Simulation summary

Q: What does WC give for Ba2SO in Pmma?
A: The mean atomic volume is 25.4 Å3/atom.